Calculated properties

| Formula | Symmetry | System | Functional | HSE06+SOC band gap of the bands used [eV] |
|---|---|---|---|---|
| orthorhombic Au3Cu3Se8Ta2 | #21 | - | r²SCAN's bands fitted to HSE06's (with spin-orbit coupling) | 1.72 |
| orthorhombic S4Sn5Te | #36 | - | r²SCAN's bands fitted to HSE06's (with spin-orbit coupling) | 0.55 |
| Ba2SiAs4 | I-42d | temperature: 300, bands: hse06, carriers: electrons, doping: 19 | r²SCAN's bands fitted to HSE06's (with spin-orbit coupling) | 1.22 |
| monoclinic HgS (mercury(II) sulfide) | #15 | temperature: 900, bands: hse06, carriers: electrons, doping: 19 | r²SCAN's bands fitted to HSE06's (with spin-orbit coupling) | 2.28 |
| tetragonal AlAuCuGaTe4 | #82 | temperature: 900, bands: hse06, carriers: holes, doping: 19 | r²SCAN's bands fitted to HSE06's (with spin-orbit coupling) | 1.00 |
| HfSn2Se4 | Pbam | temperature: 900, bands: hse06, carriers: electrons, doping: 19 | r²SCAN's bands fitted to HSE06's (with spin-orbit coupling) | 1.27 |
| InGa3N4 | Cm | - | r²SCAN's bands fitted to HSE06's (with spin-orbit coupling) | 2.19 |
| orthorhombic AlAuTe2 | #72 | temperature: 600, bands: hse06, carriers: electrons, doping: 19 | r²SCAN's bands fitted to HSE06's (with spin-orbit coupling) | 1.36 |
| MgTe | F-43m | temperature: 600, bands: hse06, carriers: electrons, doping: 19 | r²SCAN's bands fitted to HSE06's (with spin-orbit coupling) | 2.99 |
| rhombohedral AsIMgZn | #166 | temperature: 900, bands: hse06, carriers: electrons, doping: 19 | r²SCAN's bands fitted to HSE06's (with spin-orbit coupling) | 1.46 |
| triclinic MoNaO2 | #2 | temperature: 900, bands: hse06, carriers: electrons, doping: 19 | r²SCAN's bands fitted to HSE06's (with spin-orbit coupling) | 1.82 |
| monoclinic Ba3GaN3 | #14 | temperature: 900, bands: hse06, carriers: electrons, doping: 19 | r²SCAN's bands fitted to HSE06's (with spin-orbit coupling) | 2.30 |
| rhombohedral AlGaTe2 | #160 | temperature: 600, bands: hse06, carriers: holes, doping: 19 | r²SCAN's bands fitted to HSE06's (with spin-orbit coupling) | 1.26 |
| hexagonal AsCsPb | #186 | - | r²SCAN's bands fitted to HSE06's (with spin-orbit coupling) | 0.45 |
| hexagonal S6Ta3Y | #182 | temperature: 900, bands: hse06, carriers: holes, doping: 19 | r²SCAN's bands fitted to HSE06's (with spin-orbit coupling) | 0.88 |
| monoclinic STe4 | #5 | temperature: 300, bands: hse06, carriers: electrons, doping: 19 | r²SCAN's bands fitted to HSE06's (with spin-orbit coupling) | 0.79 |